Simulation summary

We ran r²SCAN on ScCo₃C [Pm3̄m] (remark: metallic, and in good metals electrons carry most of the heat) and found that its B/G is 1.90, its longitudinal wave speed cL is 6.55 km/s, its S-wave velocity VS is 3.65 km/s, its Debye sound velocity vD is 4.06 km/s, its Debye temperature is 539 K and its κ_min is 1.5 W m-1 K-1.
When Y5NiRu4 [P4/mmm] is calculated with r²SCAN (remark: metallic, and in good metals electrons carry most of the heat), the B/G is 2.29, the longitudinal wave speed cL is 4.79 km/s, the S-wave velocity VS is 2.52 km/s, the Debye sound velocity vD is 2.81 km/s, the Debye temperature is 312 K and the κ_min is 0.76 W m-1 K-1.
We ran r²SCAN on ordered CaMg₀.₅Zn₁.₅Al₂ [P4̄m2] (remark: metallic, and in good metals electrons carry most of the heat) and found that its B/G is 1.79, its longitudinal wave speed cL is 5.56 km/s, its S-wave velocity VS is 3.14 km/s, its Debye sound velocity vD is 3.50 km/s, its Debye temperature is 383 K and its κ_min is 0.89 W m-1 K-1.
We ran r²SCAN on gruzdevite (Cu₆Hg₃Sb₄S₁₂) and found that its B/G is 2.43, its longitudinal wave speed cL is 4.00 km/s, its S-wave velocity VS is 2.06 km/s, its Debye sound velocity vD is 2.31 km/s, its Debye temperature is 246 K and its κ_min is 0.58 W m-1 K-1.
When NbMnP2 [Pnma] is calculated with r²SCAN (remark: metallic, and in good metals electrons carry most of the heat), the B/G is 1.42, the longitudinal wave speed cL is 6.66 km/s, the S-wave velocity VS is 4.01 km/s, the Debye sound velocity vD is 4.44 km/s, the Debye temperature is 540 K and the κ_min is 1.4 W m-1 K-1.
When WP₅O₁₅ [P2₁/m] is calculated with r²SCAN+U+rVV10, the B/G is 1.81, the longitudinal wave speed cL is 4.39 km/s, the S-wave velocity VS is 2.47 km/s, the Debye sound velocity vD is 2.75 km/s, the Debye temperature is 342 K and the κ_min is 0.90 W m-1 K-1.
When SmAgPb [P6₃mc] is calculated with r²SCAN (remark: metallic, and in good metals electrons carry most of the heat), the B/G is 1.79, the longitudinal wave speed cL is 3.47 km/s, the S-wave velocity VS is 1.96 km/s, the Debye sound velocity vD is 2.18 km/s, the Debye temperature is 220 K and the κ_min is 0.47 W m-1 K-1.
When BiGeF₅ [P1] is calculated with r²SCAN, the B/G is 1.19, the longitudinal wave speed cL is 2.27 km/s, the S-wave velocity VS is 1.43 km/s, the Debye sound velocity vD is 1.57 km/s, the Debye temperature is 185 K and the κ_min is 0.45 W m-1 K-1.
When C₄H₆CuO₅ [Pmn2₁] is calculated with r²SCAN+rVV10, the B/G is 1.80, the longitudinal wave speed cL is 4.06 km/s, the S-wave velocity VS is 2.30 km/s, the Debye sound velocity vD is 2.56 km/s, the Debye temperature is 370 K and the κ_min is 1.1 W m-1 K-1.
When Ga₃Te₃I [Pnma] is calculated with r²SCAN+rVV10, the B/G is 1.59, the longitudinal wave speed cL is 2.53 km/s, the S-wave velocity VS is 1.48 km/s, the Debye sound velocity vD is 1.64 km/s, the Debye temperature is 154 K and the κ_min is 0.30 W m-1 K-1.
We ran r²SCAN on Pt₃Zn₈ [C2/m] (remark: metallic, and in good metals electrons carry most of the heat) and found that its B/G is 2.97, its longitudinal wave speed cL is 4.30 km/s, its S-wave velocity VS is 2.07 km/s, its Debye sound velocity vD is 2.33 km/s, its Debye temperature is 288 K and its κ_min is 0.81 W m-1 K-1.
When Y₂PdSi₃ [Fmmm] is calculated with r²SCAN (remark: metallic, and in good metals electrons carry most of the heat), the B/G is 1.57, the longitudinal wave speed cL is 6.21 km/s, the S-wave velocity VS is 3.64 km/s, the Debye sound velocity vD is 4.04 km/s, the Debye temperature is 447 K and the κ_min is 1.0 W m-1 K-1.
When Yb₂MgSi₂ [P4/mbm] is calculated with r²SCAN (remark: metallic, and in good metals electrons carry most of the heat), the B/G is 1.21, the longitudinal wave speed cL is 4.48 km/s, the S-wave velocity VS is 2.81 km/s, the Debye sound velocity vD is 3.10 km/s, the Debye temperature is 331 K and the κ_min is 0.72 W m-1 K-1.
We ran r²SCAN on Zr₄Re₂N [Fd3̄m] (remark: metallic, and in good metals electrons carry most of the heat) and found that its B/G is 2.33, its longitudinal wave speed cL is 5.40 km/s, its S-wave velocity VS is 2.82 km/s, its Debye sound velocity vD is 3.16 km/s, its Debye temperature is 365 K and its κ_min is 0.93 W m-1 K-1.
We ran r²SCAN+rVV10 on plumboselite (Pb₃O₂(SeO₃)) [Cmc2₁] and found that its B/G is 1.90, its longitudinal wave speed cL is 2.88 km/s, its S-wave velocity VS is 1.60 km/s, its Debye sound velocity vD is 1.79 km/s, its Debye temperature is 204 K and its κ_min is 0.50 W m-1 K-1.
We ran r²SCAN on Ta₄Fe₂N [Fd3̄m] (remark: metallic, and in good metals electrons carry most of the heat) and found that its B/G is 1.80, its longitudinal wave speed cL is 5.40 km/s, its S-wave velocity VS is 3.05 km/s, its Debye sound velocity vD is 3.39 km/s, its Debye temperature is 419 K and its κ_min is 1.1 W m-1 K-1.
When CrVO₄ (chromium orthovanadate) [C2/m] is calculated with r²SCAN+U, the B/G is 2.16, the longitudinal wave speed cL is 7.97 km/s, the S-wave velocity VS is 4.26 km/s, the Debye sound velocity vD is 4.76 km/s, the Debye temperature is 631 K and the κ_min is 1.8 W m-1 K-1.
We ran r²SCAN on ScCoNiAl [F4̄3m] (remark: metallic, and in good metals electrons carry most of the heat) and found that its B/G is 1.61, its longitudinal wave speed cL is 6.50 km/s, its S-wave velocity VS is 3.79 km/s, its Debye sound velocity vD is 4.20 km/s, its Debye temperature is 524 K and its κ_min is 1.4 W m-1 K-1.
We ran r²SCAN on InAl2B28 [P1] (remark: metallic, and in good metals electrons carry most of the heat) and found that its B/G is 1.07, its longitudinal wave speed cL is 11.6 km/s, its S-wave velocity VS is 7.47 km/s, its Debye sound velocity vD is 8.20 km/s, its Debye temperature is 1222 K and its κ_min is 3.7 W m-1 K-1.
When La3ScAg4 [P4/mmm] is calculated with r²SCAN (remark: metallic, and in good metals electrons carry most of the heat), the B/G is 3.22, the longitudinal wave speed cL is 3.41 km/s, the S-wave velocity VS is 1.60 km/s, the Debye sound velocity vD is 1.80 km/s, the Debye temperature is 182 K and the κ_min is 0.42 W m-1 K-1.
We ran r²SCAN on CaAl₂Si₃O₁₀ [Cc] and found that its B/G is 1.59, its longitudinal wave speed cL is 5.68 km/s, its S-wave velocity VS is 3.32 km/s, its Debye sound velocity vD is 3.69 km/s, its Debye temperature is 452 K and its κ_min is 1.2 W m-1 K-1.
When BaAc2ZnO5 [I4/mcm] is calculated with r²SCAN, the B/G is 2.02, the longitudinal wave speed cL is 4.67 km/s, the S-wave velocity VS is 2.55 km/s, the Debye sound velocity vD is 2.84 km/s, the Debye temperature is 333 K and the κ_min is 0.84 W m-1 K-1.
We ran r²SCAN on SrPd₃Ga₂ [P6/mmm] (remark: metallic, and in good metals electrons carry most of the heat) and found that its B/G is 2.09, its longitudinal wave speed cL is 4.70 km/s, its S-wave velocity VS is 2.54 km/s, its Debye sound velocity vD is 2.84 km/s, its Debye temperature is 320 K and its κ_min is 0.78 W m-1 K-1.
We ran r²SCAN on TaFeGa [Imma] (remark: metallic, and in good metals electrons carry most of the heat) and found that its B/G is 1.58, its longitudinal wave speed cL is 5.40 km/s, its S-wave velocity VS is 3.17 km/s, its Debye sound velocity vD is 3.51 km/s, its Debye temperature is 432 K and its κ_min is 1.1 W m-1 K-1.
When Co₂MnAl [Fm3̄m] is calculated with r²SCAN (remark: metallic, and in good metals electrons carry most of the heat), the B/G is 1.67, the longitudinal wave speed cL is 6.97 km/s, the S-wave velocity VS is 4.02 km/s, the Debye sound velocity vD is 4.47 km/s, the Debye temperature is 592 K and the κ_min is 1.7 W m-1 K-1.
We ran r²SCAN on Mg₂In₆Ga [C2/m] (remark: metallic, and in good metals electrons carry most of the heat) and found that its B/G is 6.22, its longitudinal wave speed cL is 2.97 km/s, its S-wave velocity VS is 1.08 km/s, its Debye sound velocity vD is 1.23 km/s, its Debye temperature is 127 K and its κ_min is 0.35 W m-1 K-1.
We ran r²SCAN on Ir2ZrAl [P4/mmm] (remark: metallic, and in good metals electrons carry most of the heat) and found that its B/G is 2.26, its longitudinal wave speed cL is 5.18 km/s, its S-wave velocity VS is 2.73 km/s, its Debye sound velocity vD is 3.05 km/s, its Debye temperature is 364 K and its κ_min is 0.95 W m-1 K-1.
When Sc8RhCu2 [C2/m] is calculated with r²SCAN (remark: metallic, and in good metals electrons carry most of the heat), the B/G is 2.17, the longitudinal wave speed cL is 5.38 km/s, the S-wave velocity VS is 2.87 km/s, the Debye sound velocity vD is 3.21 km/s, the Debye temperature is 351 K and the κ_min is 0.83 W m-1 K-1.
We ran r²SCAN+rVV10 on PtSn₃S₈ [R3̄m] and found that its B/G is 1.55, its longitudinal wave speed cL is 3.72 km/s, its S-wave velocity VS is 2.19 km/s, its Debye sound velocity vD is 2.43 km/s, its Debye temperature is 256 K and its κ_min is 0.57 W m-1 K-1.
When MgTiRuIr [F4̄3m] is calculated with r²SCAN (remark: metallic, and in good metals electrons carry most of the heat), the B/G is 2.17, the longitudinal wave speed cL is 5.53 km/s, the S-wave velocity VS is 2.96 km/s, the Debye sound velocity vD is 3.30 km/s, the Debye temperature is 403 K and the κ_min is 1.1 W m-1 K-1.
When C14H20MnN2O10 [P-1] is calculated with r²SCAN+rVV10, the B/G is 2.27, the longitudinal wave speed cL is 4.41 km/s, the S-wave velocity VS is 2.32 km/s, the Debye sound velocity vD is 2.59 km/s, the Debye temperature is 376 K and the κ_min is 1.2 W m-1 K-1.
We ran r²SCAN on Mn₃Al [I4/mmm] (remark: metallic, and in good metals electrons carry most of the heat) and found that its B/G is 1.40, its longitudinal wave speed cL is 5.73 km/s, its S-wave velocity VS is 3.47 km/s, its Debye sound velocity vD is 3.83 km/s, its Debye temperature is 480 K and its κ_min is 1.2 W m-1 K-1.